Simulation summary

We ran PET-OMat-S+D3(BJ) (machine-learned potential) on Hf3PtS2Se6 [P2/m, #10] (uniaxial strain ∥ [010]: +1%) and found that its volume per atom is 22.9 Å^3/atom.

We ran DFT (LDA) on Al7CaSr2 [P-4m2, #115] and found that its volume per atom is 23.2 Å^3/atom.

When AlB2-type niobium diboride is calculated with rev-vdW-DF2, the volume per atom is 9.3 Å^3/atom.

When Bi4CsK2RbSr4 [I4mm, #107] ((001) in-plane biaxial strain of +1.6%) is calculated with DFT-PBEsol, the volume per atom is 46.9 Å^3/atom.